Computed values

Rb2H2Te (C2/c) was studied in PET-OMAD-S (machine-learned potential), where its incompressibility equals 12 GPa.
Within PET-OMat-S (machine-learned potential), a neutral missing palladium atom (VPd) (5-fold site) in La2Pd3AuAs4 (lanthanum palladium gold arsenide) (P-4m2, tetragonal) (30-atom cell, from the pure elements) is found to have a formation energy E_f of 1.4 eV.
Within DFT (PBEsol), the (100) surface of HfSe (I41md) (7.0 Å film) is found to have a surface energy per unit area of 1.5 J m⁻².
The (010) surface of WVO4 (tungsten vanadium oxide) (Pbcn, orthorhombic) (11.0 Å film) was studied in hybrid DFT (HSE06) (remark: not the ground state), where its maximum atom-resolved spin moment equals 2.240 Bohr magnetons.
Within DFT (r2SCAN), a vanadium-on-tantalum substitution (8-fold site) in intermetallic Ta2NbW4 (Cm, monoclinic) (1 in 8) is found to have a substitutional energy of 0.1 eV.
The (001) surface of RbNaCdO2 (rubidium sodium cadmium oxide) (C2/c, monoclinic) (4.8 Å film) was studied in DFT-LDA, where its electron affinity (EA) equals 2.0 eV.
Within HSEsol, a zinc-on-copper substitution (ZnCu) in intermetallic Rh2Cu (P-3m1, trigonal) (1 in 9) is found to have a D(E) averaged from about 0.4 eV below to about 0.4 eV above EF of 0.755 states/eV per atom.
Within DFT (r2SCAN), ordered Ir3Te0.5S1.5 (R3, rhombohedral) is found to have a volume per atom of 17 Å³/atom.
Within MACE-MPA-0 (machine-learned potential), a neutral interstitial carbon atom (C_i) in intermetallic CrIrPt2 (P4/mmm, tetragonal) (32-atom cell, from the pure elements) is found to have a formation energy E_f of 1.4 eV.
A neutral missing francium atom (VFr) in FrMnF3 (francium manganese fluoride) (Pm-3m, cubic) (30-atom cell, from the pure elements) was studied in DFT (PBEsol), where its formation energy E_f equals 3.7 eV.
HfNb2Sb (Cmcm) was studied in DFT (PBEsol), where its E_form equals -0.3 eV per atom.
The (10-10) surface of Zr6CN2 (P-31m, trigonal) (14.7 Å film) was studied in DFT (r2SCAN), where its D(E) averaged from about 0.2 eV below to about 0.2 eV above EF equals 0.869 states/eV per atom.
A molybdenum-on-platinum substitution (MoPt) in L1₂-ordered Pt3Ag (1 in 24) was studied in optB88-vdW, where its D(E) averaged from about 0.4 eV below to about 0.4 eV above EF equals 0.807 states/eV per atom.
Te substituting for Sc in YScO3 (Pnma) (1 in 8) was studied in hybrid DFT (HSE06), where its total spin magnetic moment of the cell equals 1 Bohr magnetons.
Zn substituting for Cu in AgCu2Ga2 (P4/mbm) (1 in 12) was studied in BEEF-vdW, where its D(E) averaged from about 0.4 eV below to about 0.4 eV above EF equals 0.226 states/eV per atom.
The (110) surface of TiVMoCo (P4mm) (4.3 Å film) was studied in hybrid DFT (HSE06), where its calculated E_gap equals 0.0 eV.